When La1 N2 Ru1 (#152) (at the lattice parameters of LaFeN₂) is calculated with PBEsol+DMFT, the max. long-lived d moment (PM state) is 0.191 μB, the largest instantaneous d-shell magnetic moment is 1.605 μB and the quasi-particle mass in units of the bare band mass is 1.136.
When Co3 Ni1 (#187) ((0001) in-plane biaxial strain of +0.5%) is calculated with MEAM (force field), the strain energy is 0.636 meV/atom and the mean in-plane stress σ∥ (positive = tensile) is 1.823 GPa.
When calcium dicarbide (#139) (+4.5% (001) biaxial strain, out-of-plane dimension fixed) is calculated with PBEsol, the direction-averaged hole mass mh (harmonic mean) is 2.159 m_e, the strain energy is 22.07 meV/atom and the mean in-plane stress σ∥ (positive = tensile) is 4.610 GPa.
When Hg1 Mg1 Te6 Zn4 (#156) is calculated with HSE06, the atomic volume is 30.8 Å³/atom.